Task: estimate the a mean-field microkinetic model on rev-vdW-DF2 (worse than guessing on published processes) result for thermal atomic layer deposition of rhodium on Rh(111) from (1,3-butadiene)(cyclopentadienyl)rhodium with O2 as the first co-reactant and NH3 as the second (doses: 10 Pa for 2 s then 100 Pa for 10 s then 100 Pa for 10 s, with 5 s purges) (remark: this model missed its lab check; the precursor already loosens a ligand as it lands; the model has no sink for the precursor's carbon, so any that stays limits growth; self-limited growth).
Answer: net Rh GPC at 200 °C 2.3 atoms/nm², net Rh GPC at 300 °C 2.4 atoms/nm² and net Rh GPC at 400 °C 1.9 atoms/nm²